DFT results

At the HSE06 on r2SCAN+rVV10 geometries level, tetragonal (P42/nmc) Hf0.5Zr0.5O2 with Fe on 6.25% of the cation sites and compensating vacancies on 1.56% of the O sites (stress-free, one quasi-random Hf15Zr15Fe2O63 cell) (remark: not checked against measurements) shows an energy of the highest filled state with respect to the polar Pca2_1 phase's, with the anions as the alignment reference of -0.06 eV and a ΔE_C relative to the polar Pca21 phase (aligned at the anions) of 0.34 eV.

At the transition-state theory on r2SCAN+rVV10 level, the reaction Si-N + H2O → Si-OH + H-N of one molecule with one Si-N bond in hydrogenated amorphous silicon carbonitride (SiCN:H) with 21% H (modelled as Si46N32C26H28) (at one 1.79 Å bond picked as typical, with the attacked Si bonded to 4 N, and the leaving N to 3 Si at angles of 115° and 124° to the bond) (remark: not checked against measurements; the glass is a bond-switching model; other bonds change too; this glass's gap and easiest reactions may be those of defects; no tunnelling or back reaction) shows a common logarithm of the rate per bond in s⁻¹ at sorption equilibrium with 1 bar of gas at 400 °C of -9.0 and a common logarithm of the rate per bond in s⁻¹ at sorption equilibrium with 1 bar of gas at 900 °C of -3.1.

According to r2SCAN+rVV10//rev-vdW-DF2, adsorbed CCCHCCF2 on Al-terminated θ-CuAl2(001) (remark: the same calculation in rev-vdW-DF2 missed its lab check) has a reaction energy to form it from the gases CH4, HF and H2 of 8.71 eV.

According to PBEsol on HSE06 geometries, the (Vac_{N} + C_{Si}) complex in β-silicon nitride (charge 0, spin 1/2, on the N site with 3 Si at a mean 1.73 Å, about Cs symmetry, nucleus: Si with 3 N at 1.76 to 1.79 Å, 3.34 Å from the atom with the most spin) (remark: the isotropic part lacks core polarization) has an isotropic part of the ²⁹Si hyperfine tensor of -23.1 MHz and an A_dip(²⁹Si) (A∥ = A_iso + 2A_dip) of -1.54 MHz.

According to detailed balance with unit sticking on rev-vdW-DF2, AlH(CH3)2 adsorbed on Al/Ni-terminated NiAl(110) (remark: this method missed its lab check on binding energies) has a log10(k_des/s⁻¹) at 200 °C of -1.3, a log10(k_des/s⁻¹) at 300 °C of 1.8 and a log10(k_des/s⁻¹) at 400 °C of 4.0.

At the a mean-field microkinetic model on optB88-vdW//rev-vdW-DF2 (worse than guessing on published processes) level, thermal ALD of Ru on Ru(0001) from Ru(C6H6)(tmm), then O3, then H2 (doses: 10 Pa for 2 s then 100 Pa for 10 s then 100 Pa for 10 s, with 5 s purges, tmm: trimethylenemethane) (remark: this model missed its lab check; the model has no sink for the precursor's carbon, so any that stays limits growth) shows a lower limit of the ALD temperature window (scanned from 50 to 400 °C) of 175 °C.

According to r2SCAN + T-matrix and Boltzmann transport, a F_{i} center in monoclinic gallium(III) oxide (-1 charge state, 1 × 10²⁰ defects per cm³, excluding scattering by free carriers, isotropic average) (remark: this method missed its lab check on dopants that give free carriers; the defect's scattering is probably a little low) has a LTC at 300 K with the defect modelled as massless and altering only the interatomic force constants of 16.4 W/m-K.

At the transition-state theory on rev-vdW-DF2//r2SCAN+rVV10 level, the reaction SiH3(g) + Cl* → SiH3Cl(g) (abstraction by a radical) at a surface Si atom on chlorine-covered silicon (001) 2×1 surface (surface cell area 2.36 nm²) (remark: r2SCAN+rVV10 missed its lab check on barriers; a barrierless path may exist) shows a decadic logarithm of the rate per available site in 1/s, from the gas phase over the barrier, at 1 Torr and 400 °C of 3.9, a decadic logarithm of the rate per available site in 1/s, from the gas phase over the barrier, at 1 Torr and 600 °C of 4.0, a decadic logarithm of the rate per available site in 1/s, from the gas phase over the barrier, at 1 Torr and 800 °C of 4.0 and a decadic logarithm of the rate per available site in 1/s, from the gas phase over the barrier, at 1 Torr and 1000 °C of 4.1.

According to r²SCAN, aluminum oxide (Al2O3) [#167] (corundum lattice, sheared along [2-1-10] on the (0001) plane, remaining stresses kept at zero) has a Cauchy shear stress at 1.4% shear strain of 2.10 GPa, a Cauchy shear stress at 3.5% shear strain of 5.22 GPa, a Cauchy shear stress at 7% shear strain of 10.1 GPa, a Cauchy shear stress at 10.5% shear strain of 14.4 GPa, a Cauchy shear stress at 14% shear strain of 17.7 GPa and a Cauchy shear stress at 17.5% shear strain of 19.2 GPa.

At the LAK on r2SCAN geometries level, an O atom (neighbours Ga at 1.89 Å (which has 4 O), In at 2.08 Å (5 O), In at 2.21 Å (6 O); H at 1.86 Å; 1.86 Å from the defect) at interstitial H (charge 0; as H on metal; nearest metals In at 2.0 Å, In at 2.2 Å, Ga at 2.3 Å, In at 2.5 Å and In at 3.3 Å) in amorphous mixed oxide of indium, gallium and zinc in the atomic proportions 4:2:3 (remark: a learned potential made the glass; this form is never the stable one in HSE06) shows a site-projected s spin magnetisation (PAW sphere) of 0.009 electrons and an atomic p spin population (PAW sphere) of 0.193 electrons.

At the scalar-relativistic LDA level, the isolated neutral Ge–Ba diatomic system (ΔE = E_pair − ΣE_atom, lowest electronic state identified) (remark: not checked against measurements) shows a pair potential V(r) at r = 0.3 Å of 10409.9 eV, a pair potential V(r) at r = 0.35 Å of 7054.7 eV, a pair potential V(r) at r = 0.4 Å of 4898.7 eV, a pair potential V(r) at r = 0.45 Å of 3438.8 eV, a pair potential V(r) at r = 0.5 Å of 2494.4 eV and a pair potential V(r) at r = 0.6 Å of 1409.0 eV.

At the RPBE//rev-vdW-DF2 level, the decomposition of surface-bound Al(CH3)2ClF to surface-bound Al(CH3)ClF and CH3 on aluminum-terminated RuAl(100) (remark: this method puts whole depositions too far uphill) shows an energy change of the surface reaction, each species adsorbed on its own of 0.01 eV.